First-principles data

Q: What does DD-RSH-CAM give for a native oxygen interstitial in MoO6Te (space group R-3, No. 148)?
A: The (+1/0) donor level above the valence band is 3.02 eV and the (+1/0) donor level below the conduction band is 0.45 eV.

Q: What does r2SCAN give for a defect pair of yttrium incorporated on the hafnium sublattice and fluorine incorporated on the oxygen sublattice in monoclinic hafnia?
A: The (0/-1) acceptor level above the valence band is 4.79 eV.

Task: estimate the r2SCAN with HSE06 band edges result for antimony incorporated on the tin sublattice in rutile stannic oxide (space group P42/mnm, No. 136) (remark: further charges may be stable; Its formation energy is below zero at every Fermi level, so either the crystal takes up this defect in bulk, or a competing phase that would limit it isn't listed).
Answer: (+1/0) donor level above the valence band 2.82 eV and (+1/0) donor level below the conduction band 0.03 eV
When SnO2 (P42/mnm) is measured, the defect level below the conduction band is 35 meV, or 0.035 eV (for Sb, donor). When SnO2 (rutile, P42/mnm) is measured, the defect level below the conduction band is 0.034 eV (for Sb, donor, donor density 9.2e15 cm-3).

Q: What does DD-RSH-CAM give for lithium incorporated on the cadmium sublattice in wurtzite cadmium sulphide (space group P63mc, No. 186)?
A: The (+1/-1) transition level above the valence band is 0.77 eV and the (+1/-1) transition level below the conduction band is 2.05 eV.

Q: What does HSE06 give for terbium incorporated on the titanium sublattice in titania(B) (Wyckoff position 4i (0.1, 0, 0.21)) (remark: 4f levels left out)?
A: The (+3/-1) transition level above the valence band is 1.19 eV and the (+3/-1) transition level below the conduction band is 3.19 eV.

Q: What does DD-RSH-CAM give for interstitial H in Lu3AlO6 (space group Cmc21)?
A: The (+1/-1) transition level above the valence band is 4.59 eV and the (+1/-1) transition level below the conduction band is 2.65 eV.

Task: estimate the r2SCAN+rVV10 with HSE06 band edges result for Hf vacancy in Hf2TeS6 (space group C2/m).
Answer: (0/-4) transition level above the valence band 1.11 eV and (0/-4) transition level below the conduction band 0.64 eV

Q: What does r2SCAN+rVV10 with HSE06 band edges give for oxygen incorporated on the arsenic sublattice in As14Ba3 (space group P21/c, No. 14) (Wyck. 4e, frac. coords [0.39, 0.56, 0.82])?
A: The (+1/0) donor level above the valence band is 0.73 eV, the (+1/0) donor level below the conduction band is 1.02 eV, the (0/-1) acceptor level above the valence band is 0.85 eV and the (0/-1) acceptor level below the conduction band is 0.91 eV.

Q: What does HSE06 give for Ga vacancy in MgGa2SiAs4 (space group I-42m) (remark: further charges may be stable)?
A: The (+3/+1) transition level above the valence band is 0.13 eV, the (+3/+1) transition level below the conduction band is 1.42 eV, the (+1/-2) transition level above the valence band is 0.85 eV, the (+1/-2) transition level below the conduction band is 0.70 eV, the (-2/-3) triple acceptor level above the valence band is 1.13 eV and the (-2/-3) triple acceptor level below the conduction band is 0.42 eV.

Q: What does DD-RSH-CAM give for lithium incorporated on the zinc sublattice in ordered Cd0.5Zn0.5S (space group Pmc21, No. 26)?
A: The (+1/-1) transition level above the valence band is 0.63 eV and the (+1/-1) transition level below the conduction band is 2.62 eV.

Q: What does HSE06 give for the hydrogen interstitial in bismuthinite (bismuth(III) sulfide)?
A: The (+1/-1) transition level above the valence band is 1.80 eV and the (+1/-1) transition level below the conduction band is 0.19 eV.

Q: What does HSE06 give for a defect pair of the aluminum vacancy and beryllium incorporated on the aluminum sublattice in AlN (aluminum nitride) (remark: Be_Al–v_Al(+2) can rearrange into a lower defect; the host may rearrange around Be_Al–v_Al(+2); Be_Al–v_Al(+1) can rearrange into a lower defect; the host may rearrange around Be_Al–v_Al(+1); Be_Al–v_Al can rearrange into a lower defect)?
A: The (+2/+1) double donor level above the valence band is 0.84 eV and the (+2/+1) double donor level below the conduction band is 4.76 eV.

Q: What does r2SCAN with HSE06 band edges give for Te on Al's site in ScAlTeO6 (space group P-31c) (remark: further charges may be stable)?
A: The (+3/+1) transition level above the valence band is 2.78 eV and the (+3/+1) transition level below the conduction band is 2.51 eV.

Q: What does HSE06 give for a defect pair of yttrium incorporated on the hafnium sublattice and lanthanum incorporated on the hafnium sublattice in ordered Hf0.5Zr0.5O2 (space group Pc, No. 7) (chemically ordered alloy)?
A: The (0/-2) transition level above the valence band is 1.16 eV and the (0/-2) transition level below the conduction band is 4.42 eV.

Q: What does DD-RSH-CAM give for O vacancy in CaSi2O5 (space group P-1) (site 2i at 0.07 0.2 0.39)?
A: The (+2/0) transition level above the valence band is 5.13 eV, the (+2/0) transition level below the conduction band is 3.84 eV, the (0/-1) acceptor level above the valence band is 7.97 eV, the (0/-1) acceptor level below the conduction band is 1.01 eV, the (-1/-2) double acceptor level above the valence band is 8.21 eV and the (-1/-2) double acceptor level below the conduction band is 0.76 eV.

Q: What does HSE06 give for Cr on Zn's site in ZnWO4 (space group P2/c)?
A: The (0/-1) acceptor level above the valence band is 4.33 eV and the (0/-1) acceptor level below the conduction band is 0.05 eV.